Formula  Space group  Case  experiment  Functional  Result
Ti2PbBaO6  Pmm2  -  -  PBE  cell length a 3.897 Å; cell length b 7.784 Å; lattice parameter c 4.608 Å; calculated density 6.370 g/cm^3; mean NN distance 2.021 Å; minimum first-shell coordination distance d_min of Ti 1.757 Å
Mo2WS6  Cm  +1.5% uniaxial strain along [010]  -  PBE+D3(BJ)  cell length a 15.05 Å; cell length b 3.201 Å; lattice parameter c 6.985 Å; calculated density 6.030 g/cm^3; mean NN distance 2.397 Å; minimum first-shell coordination distance d_min of W 2.395 Å
Al3PAs2  P3m1  -2.4% biaxial strain in the (0001) plane  -  PBEsol  cell length a 3.872 Å; lattice parameter c 9.849 Å; calculated density 3.400 g/cm^3; mean NN distance 2.388 Å; minimum first-shell coordination distance d_min of As 2.409 Å; longest As bond length in the first coordination shell 2.452 Å
rhombohedral YOF  -  -2.4% biaxial strain in the (0001) plane  unstrained YOF (R-3m): a = 3.82, c = 18.97 Å; unstrained YOF (rhombohedral, R-3m): density 5.23 g/cm³ (powder, X-ray density, X-ray diffraction)  PBEsol  cell length a 3.671 Å; lattice parameter c 19.21 Å; calculated density 5.507 g/cm^3; mean NN distance 2.259 Å; minimum first-shell coordination distance d_min of F 2.377 Å; longest F bond length in the first coordination shell 2.697 Å
GeSiCSn  P3m1  -1% biaxial strain in the (0001) plane  -  PBEsol  cell length a 3.668 Å; lattice parameter c 6.192 Å; calculated density 5.328 g/cm^3; mean NN distance 2.091 Å; minimum first-shell coordination distance d_min of Sn 2.237 Å; longest Sn bond length in the first coordination shell 2.237 Å
Mo4Nb3  C2/m  -  -  r2SCAN  cell length a 10.22 Å; cell length b 3.202 Å; lattice parameter c 7.157 Å; calculated density 9.485 g/cm^3; mean NN distance 2.749 Å; β angle of the conventional unit cell 97.80 degrees
GaInAsSb  R3m  +1.5% uniaxial strain along [11-20]  -  PBEsol  cell length a 4.313 Å; lattice parameter c 21.06 Å; calculated density 5.541 g/cm^3; mean NN distance 2.548 Å; minimum first-shell coordination distance d_min of Sb 2.644 Å; longest Sb bond length in the first coordination shell 2.823 Å
Al2GaIn3N6  P3m1  +0.75% uniaxial strain along [1-100]  -  PBEsol  cell length a 3.342 Å; lattice parameter c 32.70 Å; calculated density 5.827 g/cm^3; mean NN distance 1.979 Å; minimum first-shell coordination distance d_min of Ga 1.925 Å; longest Ga bond length in the first coordination shell 2.018 Å
PtPdGe2  P21/m  +3% uniaxial strain along [010]  -  PBEsol  cell length a 5.661 Å; cell length b 3.754 Å; lattice parameter c 6.066 Å; calculated density 11.51 g/cm^3; mean NN distance 2.484 Å; minimum first-shell coordination distance d_min of Pd 2.478 Å
Sn2Cd2S3Te  Pmmm  -  -  PBE  cell length a 4.082 Å; cell length b 5.954 Å; lattice parameter c 8.169 Å; calculated density 5.738 g/cm^3; mean NN distance 2.851 Å; minimum first-shell coordination distance d_min of Te 2.977 Å
CsLiMoO4  F-43m  -  -  PBEsol  cell length a 8.410 Å; calculated density 3.347 g/cm^3; mean NN distance 2.029 Å
Tl5Th3  Cmcm  -  -  r2SCAN  cell length a 10.36 Å; cell length b 8.404 Å; lattice parameter c 10.47 Å; calculated density 12.52 g/cm^3; mean NN distance 3.166 Å
hexagonal Y2O3  P-3m1  -  Y2O3 (cubic, Ia-3): density 5.03 g/cm³ (theoretical density)  PBE  cell length a 3.668 Å; lattice parameter c 5.897 Å; calculated density 5.457 g/cm^3; mean NN distance 2.279 Å; minimum first-shell coordination distance d_min of Y 2.204 Å; longest Y bond length in the first coordination shell 2.580 Å
WC-type NbN  -  +0.5% biaxial strain in the (0001) plane  unstrained NbN (WC type, P-6m2): a = 2.95, c = 2.772 Å (N-deficient, NbN0.80-NbN0.90); unstrained NbN (phase not stated): density 8.4 g/cm³ (298 K)  PBE  cell length a 2.974 Å; lattice parameter c 2.876 Å; calculated density 8.056 g/cm^3; mean NN distance 2.240 Å; minimum first-shell coordination distance d_min of Nb 2.240 Å; longest Nb bond length in the first coordination shell 2.240 Å
VTa2C3  P-3m1  -  -  PBE  cell length a 3.115 Å; lattice parameter c 7.528 Å; calculated density 11.79 g/cm^3; mean NN distance 2.178 Å
AlB3N3P  Pmm2  -  -  r2SCAN+D3(BJ)  cell length a 2.790 Å; cell length b 6.509 Å; lattice parameter c 5.006 Å; calculated density 2.418 g/cm^3; mean NN distance 1.542 Å